Formula; Space group; System; Functional; Remark; Work function [eV]
Al2Cu; -; slab model of the (010) surface, approximately 8 Å thick, {110} in cubic notation, with ruthenium replacing the outermost copper; MS-B86bl; -; 4.23
La5As4S; I4/mmm; (110) surface, 9.1 Å film; r2SCAN+D4; -; 2.97
YZnGa3; -; slab model of the (100) surface, about 8 Å thick, with aluminum in place of the outermost gallium; HSE; -; 4.28
(11-20) Zr2GaC surface; R3m; film thickness 4.9 Å; HSE; -; 3.25
Ni3Ge; -; slab model of the (100) surface, about 9 Å thick, with copper in place of the outermost nickel; HSE; -; 4.62
(1 0 0) HfZr5C4 surface; C2/m; film thickness 6.9 Å; HSE; doubtful; 3.02
(0 0 1) Au3Ag2Zn2 surface; C2/m; film thickness 12.6 Å; r2SCAN+D3(BJ)-ATM+SOC; -; 4.83
BaAgSi; -; slab model of the (11-20) surface, ~11 Å thick, indexed on the ordered crystal's axes; HSE; -; 3.18